Computed values

low-density amorphous InGaZnO4 (5.24 g/cm³), In atom (with a share of the trapped electrons; neighbours O at 2.09, 2.10, 2.30 and 2.31 Å; nearest metal In at 2.74 Å; 2.71 Å from the defect) at interstitial H (charge -1; as a hydroxyl; nearest metals Zn at 2.5 Å, In at 2.7 Å, In at 2.7 Å, Zn at 3.1 Å and In at 3.3 Å)
functional: HSE06 ΔSCF on r2SCAN geometries
remark: not checked against measurements; a learned potential made the glass; it may ionize in a larger cell; metals trap two of the electrons, and in HSE06 such forms are almost never as stable as charge +1; includes a lasting rearrangement of the glass; without the cell's charged background, about 0.2 eV higher per unit of positive charge
core-level In 3d binding-energy shift (relative to its element's mean in the defect-free film): -1.01 eV